DFT results

Au in Fm-3m, (001) surface, 12.4 Å film by r2SCAN meta-GGA => surface energy γ 1.0 J m-2 [observed: Au (fcc, Fm-3m): mean surface energy = 1.4 J/m²]
wurtzite MgTe in P63mc, (11-20) surface, 6.8 Å film by PET-OMAD-S (machine-learned potential) => surface energy γ 0.3 J m-2
(11-20) intermetallic FeCo3 surface in P-6m2, 3.7 Å slab by EAM (force field) => surface energy γ 2.2 J m-2
(110) Sc2CN surface in P4/mmm, 4.6 Å slab by DFT (PBE) => surface energy γ 1.2 J m-2